Computed values

DFT (PBEsol) predicts that C$_{N}$ (next to 1 Ge and 3 Si) in GeSi$_{2}$N$_{4}$ (Imma) (x_C = 6.25%) (remark: doubtful) has a total magnetic moment per cell of 0.456 μ_B and a largest single-site spin moment (m$_{max}$) of 0.111 μ_B.
DFT (PBEsol) predicts that the (110) face of MoWTa (I4mm) (6.7 Å slab) has a γ$_{surf}$ of 3.36 J/m2.
DFT (PBEsol) predicts that Ti$_{8}$C$_{3}$N (C222) has a mean atomic volume of 12.8 Å^3/atom.
DFT (LDA) gives a (010) thin film of Al$_{2}$Ti (approximately 12 Å thick, with Co on the outermost Al sites) a work function Φ of 4.12 eV.
DFT (r2SCAN) gives neutral B$_{i}$ in hcp Hf (P6$_{3}$/mmc) (calculated in a cell of 36 atoms) an average DOS within approximately ±0.4 eV of the Fermi level of 0.748 states/eV per atom.
DFT (PBEsol) predicts that a (110) thin film of Cu (film thickness ~8 Å) has a work function Φ of 4.54 eV.
DFT (LDA) predicts that the NbHfO4(010) surface (#59) (slab thickness = 7.2 Å) has a calculated min. direct gap of 0.163 eV.
DFT (PBEsol) predicts that the (100) surface of AgCu2AuSn2 (I4mm) (8.2 Å film) has a γ$_{surf}$ of 0.93 J/m2.
SCAN predicts that neutral V$_{Ge}$ (next to 1 Ge and 3 Sn) in ordered Sn$_{0.5}$Ge$_{0.5}$ (P$\bar{3}$m1) (calculated in a cell of 32 atoms) has an average DOS within approximately ±0.4 eV of the Fermi level of 0.180 states/eV per atom.
WC predicts that a 2D sheet of MoSe$_{2}$ has a VBM depth below vacuum of 5.29 eV.
vdW-DF-C09 predicts that the (110) face of ordered Mg$_{0.5}$Zn$_{0.5}$O (P4/mmm) (8.6 Å slab) has a γ$_{surf}$ of 1.24 J/m2.
PW91 gives PbGeO$_{4}$ (Pmn2$_{1}$) (remark: doubtful: the gap is so narrow that the bands may be inverted) an orientationally averaged effective hole mass (harmonic average) of 1.940 m_e.